Computed values

| crystal | space group | case | theory | result |
|---|---|---|---|---|
| BaCd2Sb2 | P-3m1 | neutral vacancy on the Sb sublattice (VSb), 30-atom cell, from the pure elements | DFT (PBE) | formation energy 2.01 eV |
| InGaAlAs3 | P3m1 | (11-20) slab, 6.2 Å film | DFT (PBE) | electron affinity 4.65 eV |
| RuNi | C2/m | - | PBE+D2 | near-Fermi-level density of states (DOS, window half-width ≈ 0.2 eV) 1.124 states/eV per atom; average Fermi velocity 3.389 10⁵ m/s |
| InBPAs | P3m1 | (11-20) surface, 7.4 Å film | PBEsol+D3(BJ) | E_vac − E_VBM 4.88 eV |